{"formula": "BaSr3Hf2O7S", "sg": "Cmmm", "xc": "DFT-HSE06", "computed band gap [eV]": 4.39}
{"formula": "LaBeB₅", "sg": "P4mm", "xc": "DFT-r2SCAN", "computed band gap [eV]": 0.00}